r2SCAN+rVV10 run on palladium vanadium telluride Pd3VTe4 (space group P-43m) finished: shortest Pd–Te bond length = 2.60 Å, shortest V–Te bond length = 2.64 Å
r2SCAN+rVV10 run on cesium rubidium magnesium iodide Cs2RbMgI5 (space group Immm) finished: shortest Mg–I bond length = 2.83 Å, shortest Cs–I bond length = 3.71 Å, shortest Rb–I bond length = 4.09 Å
r2SCAN+rVV10 run on C14H22 (space group P21/c) finished: shortest C–H bond length = 1.08 Å, nearest-neighbour C–C distance = 1.39 Å
DFT-r2SCAN run on palladium gold antimonide Pd3Au2Sb2 (space group C2/m) finished: shortest Pd–Sb bond length = 2.68 Å, shortest Pd–Au bond length = 2.84 Å
DFT-r2SCAN run on BiOF (space group Pnma) finished: shortest Bi–O bond length = 2.20 Å, shortest Bi–F bond length = 2.47 Å
r2SCAN+rVV10 run on K2Pb2Te2Se (space group C2/m) finished: shortest Pb–Se bond length = 2.91 Å, shortest Pb–Te bond length = 3.04 Å, shortest K–Se bond length = 3.25 Å
r2SCAN+U+rVV10 run on rubidium potassium vanadium iodide Rb2KVI6 (space group R-3) finished: shortest V–I bond length = 2.79 Å, shortest K–I bond length = 3.37 Å, shortest Rb–I bond length = 3.65 Å
r2SCAN+U run on manganese chromium oxide Mn3CrO8 (space group P63mc) finished: shortest Cr–O bond length = 1.88 Å, shortest Mn–O bond length = 1.89 Å
DFT-r2SCAN run on cesium palladium hydride CsPdH3 (space group P63/mmc) finished: shortest Pd–H bond length = 1.80 Å, shortest Cs–H bond length = 3.21 Å
DFT-r2SCAN run on NaGdHgPb (space group F-43m) finished: shortest Gd–Hg bond length = 3.25 Å, shortest Na–Hg bond length = 3.25 Å, shortest Na–Pb bond length = 3.25 Å
DFT-r2SCAN run on BaAu4Al intermetallic (space group C2/m) finished: shortest Au–Al bond length = 2.48 Å, shortest Ba–Au bond length = 3.34 Å
r2SCAN+rVV10 run on Ba2LuS3Br (space group P4/nmm) finished: shortest Lu–S bond length = 2.50 Å, shortest Ba–S bond length = 3.05 Å, shortest Lu–Br bond length = 3.28 Å
DFT-r2SCAN run on Ni3Pd4 (space group C2/m) finished: shortest Ni–Pd bond length = 2.59 Å
r2SCAN+rVV10 run on CsAgZrTe3 (space group P21/m) finished: shortest Ag–Te bond length = 2.79 Å, shortest Zr–Te bond length = 2.83 Å, shortest Cs–Te bond length = 3.74 Å
DFT-r2SCAN run on copper aluminum germanide Cu5AlGe (space group P4/mmm) finished: shortest Cu–Ge bond length = 2.42 Å, shortest Cu–Al bond length = 2.55 Å, nearest-neighbour Cu–Cu distance = 2.55 Å
r2SCAN+rVV10 run on K2ReOCl5 (space group Pnma) finished: shortest Re–O bond length = 1.66 Å, shortest Re–Cl bond length = 2.37 Å, shortest K–Cl bond length = 3.17 Å
DFT-r2SCAN run on EuIn intermetallic (space group P4/mmm) finished: shortest Eu–In bond length = 3.41 Å
r2SCAN+rVV10 run on C11H17NO (space group C2) finished: shortest H–O bond length = 1.01 Å, shortest C–H bond length = 1.08 Å, nearest-neighbour C–C distance = 1.39 Å, shortest C–N bond length = 1.46 Å
DFT-r2SCAN run on TiVAl (space group C2/m) finished: nearest-neighbour V–V distance = 2.56 Å, shortest Ti–V bond length = 2.65 Å, shortest V–Al bond length = 2.72 Å
DFT-r2SCAN run on BaAu2Sn2 intermetallic (space group I4/mmm) finished: nearest-neighbour Au–Au distance = 2.79 Å, shortest Au–Sn bond length = 2.83 Å, shortest Ba–Au bond length = 3.64 Å
DFT-r2SCAN run on RhPd6Pt12 intermetallic (space group R-3) finished: nearest-neighbour Pt–Pt distance = 2.75 Å, shortest Pd–Pt bond length = 2.76 Å, shortest Rh–Pt bond length = 2.76 Å
r2SCAN+rVV10 run on CsLiY2Te4 (space group Cmcm) finished: shortest Li–Te bond length = 2.67 Å, shortest Y–Te bond length = 3.06 Å, shortest Cs–Te bond length = 3.64 Å
DFT-r2SCAN run on Rh3PdZn4 intermetallic (space group P4/mmm) finished: shortest Rh–Zn bond length = 2.57 Å, shortest Pd–Zn bond length = 2.63 Å
DFT-r2SCAN run on Hf2PdZn3 intermetallic (space group Fmmm) finished: nearest-neighbour Zn–Zn distance = 2.48 Å, shortest Pd–Zn bond length = 2.56 Å, shortest Hf–Zn bond length = 2.92 Å, shortest Hf–Pd bond length = 2.93 Å